Computed values

LDA+U+SOC run on EuMg5 in Cmmm, #65 (remark: not the ground state; doubtful: it includes the strain energy of another functional's geometry) finished: ΔE relative to P6/mmm = 21.30 meV/atom
BEEF-vdW run on CaCu3Si2 in C2/m, #12 (remark: doubtful: it includes the strain energy of another functional's geometry) finished: ΔE relative to P6/mmm = -79.44 meV/atom